DFT results

rVV10 run on C₄HN₅ [P2₁/c, monoclinic], uniaxially strained by +1% along [100] finished: effective mass of electrons = 2.56 m0
LDA run on CIN [Pmmn, orthorhombic] (remark: doubtful) finished: effective mass of electrons = 0.90 m0
PBEsol run on Cu4Zn2SiGeS8 [C2], +2% uniaxial strain along [010] finished: effective mass of electrons = 0.19 m0
LDA run on Al₂GaPAs₂ [Imm2, orthorhombic], applied [100]–[001] shear of +4.5% (remark: doubtful: the differences between the cells may be largely numerical noise or rounding) finished: effective mass of electrons = 0.32 m0
HSE06 run on Ba₂Pd₂TeSeO₁₂ [C2, monoclinic], using the Ca₂Pd₂TeSeO₁₂ cell parameters finished: effective mass of electrons = 1.55 m0
r²SCAN run on Pb₂LaTaO₆ [R-3, rhombohedral] finished: effective mass of electrons = 0.47 m0
r2SCAN+D3(BJ) run on W3MoS8 [Imm2], -1% biaxial strain in the (010) plane (remark: doubtful) finished: effective mass of electrons = 0.56 m0
LDA run on ordered ScLiTe₁.₇₅Se₀.₂₅ [R3m, rhombohedral] (remark: doubtful: the gap is so narrow that the bands may be inverted) finished: effective mass of electrons = 0.63 m0